| crystal | symmetry | system | theory | remark | result |
|---|---|---|---|---|---|
| low-density a-InGaZnO$_4$ (ρ = 5.24 g/cm³) | - | O atom (bonded to 1 In, 1 Ga and 2 Zn; 2.99 Å from the defect) at an O vacancy (charge +2; the missing O was bonded to 1 In, 1 Ga and 2 Zn; nearest metals In at 2.3 Å, Zn at 2.4 Å, Zn at 2.5 Å, Ga at 2.8 Å and Zn at 3.4 Å) | r²SCAN | not checked against measurements; a learned potential made the glass; without the cell's charged background, about 0.2 eV higher per unit of positive charge; with the core hole its sign may differ | initial-state chemical shift of the O 1s binding energy from its mean in the defect-free film 0.47 eV; initial-state ΔBE(O 1s) vs. the same atom without the defect 0.41 eV |
| bare W(110) | - | reaction HfCp(NMe2)3 → C11H22HfN3* + H* (by C-H scission; HfCp(NMe2)3 = (cyclopentadienyl)tris(dimethylamido)hafnium) at a full inhibitor layer of 1,3-dimethylimidazol-2-ylidene (bound by IMe → C5H7N2* + ½ H2; 3.4 per nm²), less one molecule per cell,, 1.48 nm² cell, gas at 10 Pa | transition-state theory on optB88-vdW//r²SCAN+rVV10 | not checked against measurements; assumes that the H is carried off; its electronic state is in doubt; with estimated vibrations | log10(net TOF / s⁻¹) at 150 °C, without competing reactions 0.7; log10(net TOF / s⁻¹) at 250 °C, without competing reactions -0.8; log10(net TOF / s⁻¹) at 350 °C, without competing reactions -1.8 |
| the aqueous cleavage of the Si-H bond of Si(OSiH3)(SiH3)(OH)-H (a cluster model of silicon with oxygen) by F⁻ | - | 3 further explicit waters, etchant at 1 mol/L, associative path | ωB97M-V/SMD//B3LYP-D4 | this method missed its lab check | gas-phase electronic contribution to ΔG‡ at 25 °C -76.1 kJ/mol; solvation part of ΔG$_{act}$ (continuum model, T = 25 °C) 84.7 kJ/mol; ΔZPE‡ at 25 °C -2.9 kJ/mol; thermal enthalpy component of the free energy barrier at 25 °C -5.0 kJ/mol; activation entropy term −TΔS‡ at 25 °C 66.4 kJ/mol |
| Al$_3$Nb | I4/mmm, no. 139 | one O atom captured by the Al monovacancy, the lowest of the inequivalent Al sites | r²SCAN | not checked against measurements; includes the vacancy's move to another kind of site | log₁₀ c$_v$ for 50% O trapping at 100 °C (c$_v$ in vacancies per host atom) -9.1; log₁₀ c$_v$ for 50% O trapping at 400 °C (c$_v$ in vacancies per host atom) -5.4; log₁₀ c$_v$ for 50% O trapping at 800 °C (c$_v$ in vacancies per host atom) -3.7 |